Calculated properties

LaAuSb2 (P4/nmm), (100) surface, ending in LaAuSb2 over LaAuSb2 / r2SCAN+rVV10 / isotropic surface stress f (tensile positive) 0.2 N/m
Pr3RuI3 (P21/m), (10-1) surface, ending in 2 I over 2 Pr / r2SCAN+rVV10 / isotropic surface stress f (tensile positive) 0.0 N/m
C10H8CdCl2N2 (021) surface (Pban, no. 50), terminated by half a plane of H, with 2 C beneath / r2SCAN+rVV10 / isotropic surface stress f (tensile positive) 0.2 N/m
Ba2ZnBi2 (010) surface (Ibam, no. 72), Ba-terminated, with Bi beneath / r2SCAN+rVV10 / isotropic surface stress f (tensile positive) 0.4 N/m
chromium arsenide (10-10) surface (P63/mmc, no. 194), As-terminated, with 2 Cr beneath / r²SCAN / isotropic surface stress f (tensile positive) 0.3 N/m
Ca2Ge3O8 (C2/m), (100) surface, ending in Ca over 4 O / r²SCAN / isotropic surface stress f (tensile positive) -0.8 N/m
LaCuSi (10-10) surface (P63/mmc, no. 194), terminated by half a plane of La, with CuSi beneath / r²SCAN / isotropic surface stress f (tensile positive) 0.0 N/m
D023 zirconium trialuminide (101) surface (I4/mmm, no. 139), terminated by half a plane of Al, with Al, Al and Zr beneath / r²SCAN / isotropic surface stress f (tensile positive) 1.7 N/m
Sc3O (11-21) surface (P63/mcm, no. 193), terminated by half a plane of O, with Sc beneath / r²SCAN / isotropic surface stress f (tensile positive) 0.3 N/m
Er5Au2Bi (101) surface (I4/mcm, no. 140), terminated by half a plane of Er, with Er and Au beneath / r²SCAN / isotropic surface stress f (tensile positive) 0.3 N/m
Au2Sb3Xe2F19 (11-1) surface (P-1, no. 2), F-terminated, with F and F beneath / r2SCAN+rVV10 / isotropic surface stress f (tensile positive) 0.1 N/m
anatase (titania), (101) face, O-terminated, with Ti beneath / r²SCAN / isotropic surface stress f (tensile positive) 1.9 N/m
NiAs-type palladium monotelluride (10-10) surface, Te-terminated, with 2 Pd beneath / r²SCAN / isotropic surface stress f (tensile positive) 1.9 N/m
LaGa2 (10-10) surface (P6/mmm, no. 191), terminated by half a plane of La, with Ga beneath / r²SCAN / isotropic surface stress f (tensile positive) 0.3 N/m
Ba2Rh2In3 (20-1) surface (C2/m, no. 12), Ba-terminated, with In beneath / r²SCAN / isotropic surface stress f (tensile positive) 1.3 N/m
α-Al4SiC4 (10-10) surface, Al3C2-terminated, with Al2Si2C4 beneath / r²SCAN / isotropic surface stress f (tensile positive) 0.8 N/m
Mn3Al2B2 (Cmmm), (010) surface, ending in half a plane of Mn over Al / r²SCAN / isotropic surface stress f (tensile positive) 2.8 N/m
cubic Laves phase LaPt2 (110) surface, terminated by half a plane of Pt, with LaPt beneath / r²SCAN / isotropic surface stress f (tensile positive) 0.9 N/m
Sr2CrN3 (P-1), (001) surface, ending in N over Sr / r²SCAN / isotropic surface stress f (tensile positive) 1.0 N/m
VRh (010) surface (Cmmm, no. 65), Rh-terminated, with 2 V beneath / r²SCAN / isotropic surface stress f (tensile positive) 1.4 N/m
Ruddlesden-Popper K3Cu2F7 (101) surface, terminated by half a plane of F, with CuF, F and K beneath / r²SCAN / isotropic surface stress f (tensile positive) -0.1 N/m
CaNiSi2 (100) surface (Cmcm, no. 63), CaNiSi2-terminated, with CaNiSi2 beneath / r²SCAN / isotropic surface stress f (tensile positive) 0.7 N/m
Ca5MoN5 (010) surface (Pbcm, no. 57), N-terminated, with N and 2 Ca beneath / r²SCAN / isotropic surface stress f (tensile positive) 0.1 N/m
CaCo2Ga3 (100) surface (Cmcm, no. 63), terminated by half a plane of CaGa, with Ga beneath / r²SCAN / isotropic surface stress f (tensile positive) 1.0 N/m
Ge2Te3 (10-10) surface (P-31m, no. 162), terminated by 2 Te, with Ge beneath / r2SCAN+rVV10 / isotropic surface stress f (tensile positive) 0.3 N/m
tin(II) telluride (101) surface (Pnma, no. 62), Sn-terminated, with Sn beneath / r2SCAN+rVV10 / isotropic surface stress f (tensile positive) 0.6 N/m
Sc2ZrCu (100) surface (P4/mmm, no. 123), terminated by half a plane of Sc, with ZrCu beneath / r²SCAN / isotropic surface stress f (tensile positive) 1.0 N/m
BiScWO6 (0001) surface (P-31c, no. 163), terminated by half a plane of Bi, with 3 O beneath / r²SCAN / isotropic surface stress f (tensile positive) -1.0 N/m
β-cadmium diphosphide (101) surface (P43212, no. 96), CdP-terminated, with P beneath / r²SCAN / isotropic surface stress f (tensile positive) 0.8 N/m
BaPd2As2 (001) surface (P4/mmm, no. 123), terminated by half a plane of Ba, with As beneath / r²SCAN / isotropic surface stress f (tensile positive) 0.4 N/m
skutterudite iridium triphosphide (100) surface, terminated by half a plane of P, with P and Ir beneath / r²SCAN / isotropic surface stress f (tensile positive) 1.5 N/m
hcp erbium metal (10-10) surface, Er-terminated, with Er beneath / r²SCAN / isotropic surface stress f (tensile positive) 0.7 N/m